At the BEEF-vdW level, Ti5GeSb2 in I4/mcm (remark: doubtful: it includes the strain energy of another functional's geometry) shows an E<sub>form</sub> of -0.6 eV atom⁻¹.
At the DFT-LDA level, monoclinic H<sub>2</sub>V<sub>2</sub>O<sub>5</sub> in C2/m (remark: doubtful: it includes the strain energy of another functional's geometry) shows an E<sub>form</sub> of -2.2 eV atom⁻¹.
According to MACE-MPA-0 (machine-learned potential), Pt3Pd in P63/mmc has an E<sub>form</sub> of 0.0 eV atom⁻¹.
At the DFT (PBEsol) level, monoclinic ordered Na<sub>0.5</sub>Li<sub>0.5</sub>VSe<sub>0.25</sub>S<sub>1.75</sub> in Cm shows an E<sub>form</sub> of -1.2 eV atom⁻¹.
According to PET-OMat-S (machine-learned potential), rhombohedral Ca<sub>2</sub>NH (calcium nitride hydride) in R-3m has an E<sub>form</sub> of -0.8 eV atom⁻¹.
According to HSE06 hybrid DFT, Rh2As2TeSe in P21 has an E<sub>form</sub> of -0.7 eV atom⁻¹.
According to DFT-LDA, Zr5CdPb3 in P63/mcm (remark: doubtful: it includes the strain energy of another functional's geometry) has an E<sub>form</sub> of -0.4 eV atom⁻¹.
At the MACE-MPA-0 (machine-learned potential) level, tetragonal KNaSmNbO<sub>5</sub> in P4/nmm shows an E<sub>form</sub> of -2.8 eV atom⁻¹.
According to HSE06 hybrid DFT, cubic Pd<sub>7</sub>Au in Fm-3m has an E<sub>form</sub> of 0.0 eV atom⁻¹.
According to HSE06 hybrid DFT, BaIr4Ge6 in I-42m (remark: doubtful: it includes the strain energy of another functional's geometry) has an E<sub>form</sub> of -0.5 eV atom⁻¹.
At the vdW-DF-cx level, Au5Ga2Pb2 in C2/m (remark: doubtful: it includes the strain energy of another functional's geometry) shows an E<sub>form</sub> of -0.1 eV atom⁻¹.
According to r2SCAN+rVV10, orthorhombic Zr<sub>6</sub>Ru<sub>5</sub>Pd in Immm (remark: doubtful: it includes the strain energy of another functional's geometry) has an E<sub>form</sub> of -0.7 eV atom⁻¹.
According to SevenNet-l3i5 (machine-learned potential), cubic Mg<sub>4</sub>Te<sub>3</sub>SO<sub>16</sub> in P-43m has an E<sub>form</sub> of -1.5 eV atom⁻¹.
According to PET-OMAD-S (machine-learned potential), tetragonal Ca<sub>4</sub>GeTe<sub>4</sub>Se in I4 has an E<sub>form</sub> of -1.4 eV atom⁻¹.
At the DFT (PBEsol) level, triclinic ordered KSbS<sub>0.5</sub>Se<sub>1.5</sub> in P1 shows an E<sub>form</sub> of -0.7 eV atom⁻¹.
According to MACE-MPA-0 (machine-learned potential), monoclinic ordered CaZn<sub>0.5</sub>Cd<sub>0.5</sub>As<sub>0.25</sub>P<sub>0.75</sub> in Pm has an E<sub>form</sub> of -0.7 eV atom⁻¹.
According to DFT (PBEsol), monoclinic Hf<sub>3</sub>BSe<sub>3</sub> in P2<sub>1</sub>/m has an E<sub>form</sub> of -1.2 eV atom⁻¹.
According to r2SCAN-L, tetragonal Zr<sub>2</sub>PdH<sub>2</sub> in I4/mmm (remark: doubtful: it includes the strain energy of another functional's geometry) has an E<sub>form</sub> of -0.6 eV atom⁻¹.
At the HSE06 hybrid DFT level, orthorhombic ordered InTe<sub>0.75</sub>S<sub>0.25</sub> in Fmm2 shows an E<sub>form</sub> of -0.4 eV atom⁻¹.
At the DFT (PBEsol) level, tetragonal Zr<sub>2</sub>TiZn<sub>3</sub> in P4/mmm shows an E<sub>form</sub> of -0.3 eV atom⁻¹.
At the DFT (PBEsol) level, SrGaNbO5 in C2/c shows an E<sub>form</sub> of -2.7 eV atom⁻¹.
At the HSE06 hybrid DFT level, monoclinic Pd<sub>2</sub>NiAu<sub>3</sub>Sn<sub>6</sub> in C2/m (remark: doubtful: it includes the strain energy of another functional's geometry) shows an E<sub>form</sub> of -0.3 eV atom⁻¹.
At the r2SCAN meta-GGA level, rhombohedral Pb<sub>3</sub>CdTe<sub>4</sub> in R-3m shows an E<sub>form</sub> of -0.5 eV atom⁻¹.
At the MACE-MPA-0 (machine-learned potential) level, orthorhombic MgZrCo in Cmcm (remark: doubtful: it relaxed to a cell whose proportions differ from the given one's by over 8%) shows an E<sub>form</sub> of -0.2 eV atom⁻¹.
At the HSE06 hybrid DFT level, V5Mo3 in P4/mmm (remark: doubtful: it includes the strain energy of another functional's geometry) shows an E<sub>form</sub> of -0.1 eV atom⁻¹.
According to MACE-MPA-0 (machine-learned potential), monoclinic Nb<sub>2</sub>S<sub>3</sub> in C2/m has an E<sub>form</sub> of -1.0 eV atom⁻¹.
At the r2SCAN meta-GGA level, rhombohedral VCo<sub>2</sub>Si<sub>3</sub> in R3m shows an E<sub>form</sub> of -0.4 eV atom⁻¹.
According to PET-OMAD-S (machine-learned potential), rhombohedral Lu<sub>2</sub>PbCl<sub>2</sub> in R-3m (remark: doubtful: it includes the strain energy of another functional's geometry) has an E<sub>form</sub> of -1.3 eV atom⁻¹.
At the HSE06 hybrid DFT level, rhombohedral Cs<sub>2</sub>SrSe<sub>2</sub>O<sub>8</sub> in R-3m shows an E<sub>form</sub> of -1.6 eV atom⁻¹.
At the r2SCAN meta-GGA level, CdAlSbSe in R3m shows an E<sub>form</sub> of -0.5 eV atom⁻¹.
According to DFT (PBEsol), monoclinic Co<sub>3</sub>AlSi<sub>5</sub> in C2/c has an E<sub>form</sub> of -0.5 eV atom⁻¹.
At the N12 level, tetragonal Sc<sub>8</sub>Co<sub>3</sub>Au<sub>3</sub>Cu<sub>2</sub> in I4/mmm (remark: doubtful: it includes the strain energy of another functional's geometry) shows an E<sub>form</sub> of -0.4 eV atom⁻¹.